Computed values

| Compound | Symmetry | Case | Theory | Remark | Result |
|---|---|---|---|---|---|
| titanium nitride | Fm-3m | - | PBEsol on rescaled r2SCAN geometries | not checked against measurements | bulk ballistic conductance per unit area along [10-1] at 300 K 1.27 ×10¹⁵ S/m² |
| monoclinic hafnium oxide | - | S_O center, charge -1, spin 1/2, on the O site with 3 Hf at a mean 2.08 Å, about C1 symmetry, nucleus: Hf with 7 O at 2.05 to 2.24 Å, 3.31 Å from the atom with the most spin | hybrid DFT (HSE06) | hardly checked against measurements for such a metal; the orbital term is left out, and may be large; the isotropic part lacks core polarization | Hf-177 isotropic HFCC 9.14 MHz; axial hyperfine constant b of hafnium-177 with A∥ = a + 2b -0.59 MHz |
| reaction Rh(acac)3* → Rh(CH3C(O)CHC(CH2)O)(acac)2* + H* on Rh(111) precovered with 1.3 acac per nm² | - | 1.57 nm² cell, acac: acetylacetonate | RPBE//rev-vdW-DF2 | - | difference in gas-referenced transition-state energy between the covered and clean surfaces (covered − clean) 1.17 eV |
| TiO2 in the rutile structure with Al on 2 of the Ti sites and 1 O site left vacant in 8 formula units | - | (001)-oriented film constrained to the RuO2 lattice, most stable arrangement tested, Cm phase, ideal rutile frame with a ≤ b, single-domain state at fixed strain and 0 K | r2SCAN+rVV10 with PBEsol's Born charges and ε∞ | this method missed its lab check; undoped rutile TiO2 comes out much too soft | lowest principal static dielectric constant 27.2; second-largest eigenvalue of the total (electronic + ionic) dielectric tensor 35.5; largest principal static dielectric constant 64.3 |
| gas-phase ion-pair formation e⁻ + PO(OMe)2 → P(OMe)2⁺ + O⁻ + e⁻ | - | - | CCSD(T)//ωB97X-D3(BJ) | not checked against measurements | thermochemical threshold at 0 K 10.41 eV |
| a-InGaZnO4 | - | O atom (bonded to 2 In, 1 Ga and 1 Zn; 2.64 Å from the defect) at an O vacancy holding one H (charge -1; as H on metal; the missing O was bonded to 3 In and 1 Zn; nearest metals Zn at 1.7 Å, In at 2.0 Å, In at 2.3 Å, In at 2.3 Å and Zn at 3.0 Å) | HSE06 on r2SCAN geometries | such values missed their lab check; a learned potential made the glass; it may ionize in a larger cell; metals trap two of the electrons, and in HSE06 such forms are almost never as stable as charge +1 | NQCC C_Q for ¹⁷O 3.69 MHz |
| clean (0001) facet of Ru | - | (benzene)(1,3-cyclohexadiene)ruthenium adsorbed on a full inhibitor layer of butanethiol (bound by BuSH → C4H9S* + ½ H2; 5.7 per nm²), supercell area of 1.57 nm² | transition-state theory on r2SCAN+rVV10 | not checked against measurements; with estimated vibrations | log10[k_des,mol (s⁻¹)] at 150 °C 12.6 |
| cyclo[CH(SiI)CHCHCHCH]* → Cp* + SiI* (* = adsorbed) on Si-terminated tetragonal MoSi2(112) | - | - | RPBE//rev-vdW-DF2 | - | energy barrier for the surface reaction from the adsorbed initial state 0.93 eV |
| non-crystalline TiO2 with 4.1 surface OH groups per square nanometer | - | reaction O-H* + RuCpEt(CO)2 → O-RuEt(CO)2* + CpH (RuCpEt(CO)2 = dicarbonyl(cyclopentadienyl)(ethyl)ruthenium), 10 Pa gas pressure, 1.46 nm² cell | transition-state theory on ωB97M-V//r2SCAN+rVV10 | r2SCAN+rVV10 missed its lab check on sticking probabilities; a higher saddle may lie on the way; one patch of a glass that a learned potential made; with estimated vibrations | log10(net TOF / s⁻¹) at 150 °C, without competing reactions -11.8; log10(net TOF / s⁻¹) at 250 °C, without competing reactions -9.3; log10(net TOF / s⁻¹) at 350 °C, without competing reactions -7.7; log10(net TOF / s⁻¹) at 450 °C, without competing reactions -6.6 |
| dissociative electron ionisation of an isolated HCOCl molecule into HCO⁺, atomic chlorine and 2 outgoing electrons | - | - | ωB97M-V//ωB97X-D3(BJ) | not checked against measurements | thermochemical threshold at 0 K 11.74 eV |
| the (10-16)[1-210] symmetric tilt grain boundary in hcp Re | - | - | LAK + Landauer transport | the same calculation in r2SCAN missed its lab check; may depend on the cell's size; the boundary changed form in its last relaxation | area-normalized resistance 1.41 fΩ m²; mean electron reflectivity 66.7 %; conductance per area from the Landauer formula 0.4717 ×10¹⁵ S/m² |
| the aqueous cleavage of the Si-Si bond of Si(OH)3-SiH3 (a cluster model of silicon) by water | - | 3 further explicit waters, in pure water, an alternative to the lowest path found, associative path | PBE0-D3(BJ)/SMD//B3LYP-D4 | this method missed its lab check | ΔG‡(25 °C, largest rise from reactants or any earlier minimum) 99.2 kJ/mol |
| bare NiSi(010), in the setting Pnma, whose b is the shortest axis | - | Cl atom (in Cl2Sn; bonded to Sn, and to Ni of the surface) of reacted SnCl4 (split into Cl2Sn (on Ni and Si) and 2 × Cl (on Si)), coverage 0.89 per nm² | PBEsol ΔSCF on r2SCAN+rVV10 geometries | its lab check passed, but had no case like this; the thin slab distorts; the surface is metastable, as it has a lower form; other products may be lower | Cl 2p3/2 XPS peak position on a Fermi-referenced binding-energy scale calibrated with one measured line 198.12 eV |
| gaseous Ru(C4H6)(CO)3 | - | name: (butadiene)tricarbonylruthenium | binary-encounter-Bethe (BEB) theory on Hartree-Fock orbitals with an ωB97M-V threshold | not checked against measurements; Hartree-Fock's electronic state may differ from DFT's | σ_max (total electron-impact ionization) 21.4 Å²; energy of the electron-impact ionisation cross-section maximum 85 eV |
| gas-phase silylation reaction TiBr4 + SiH4 → Ti(SiH3)Br3 + HBr | - | - | PBE0-D3(BJ)//ωB97X-D3(BJ) | not checked against measurements | ΔH‡ (298 K, singlet path, vs. separated reactants) 170.1 kJ/mol |
| amorphous In-Ga-O with In:Ga = 2:1 | - | In atom (neighbours O at 2.02, 2.03, 2.11, 2.36 and 2.51 Å; nearest metal Ga at 3.18 Å; 2.6 Å from the defect) at an O vacancy (charge +1; the missing O was bonded to 1 In and 2 Ga; nearest metals Ga at 2.1 Å, Ga at 2.5 Å, In at 2.6 Å, In at 3.3 Å and Ga at 3.3 Å) | LAK on r2SCAN geometries | a learned potential made the glass; it may ionize in a larger cell; this form is never the stable one in HSE06 | s-orbital spin population in the atom's PAW sphere 0.005 electrons; p-electron spin moment of the atom within its PAW sphere 0.001 electrons; d component of the site-projected spin magnetisation (PAW sphere) 0.000 electrons |